First-principles data

[r2SCAN molecular dynamics] fully H-terminated Si(110) surface dosed with a further 1.6 H atoms per nm², recoil ejection of SiH2 from the surface, 1.25 nm² cell, 0 K, one simulation of a 6.839 eV kick along the outward normal to the whole SiH2 unit, which is anchored by 2 Si-Si bonds and whose Si sits 1.30 Å below the top atom: outward z-displacement of SiH2 at time 8.22 fs = 0.53 Å, outward z-displacement of SiH2 at time 17.37 fs = 1.06 Å, outward z-displacement of SiH2 at time 28.11 fs = 1.55 Å, outward z-displacement of SiH2 at time 42.12 fs = 2.01 Å, outward z-displacement of SiH2 at time 65.56 fs = 2.52 Å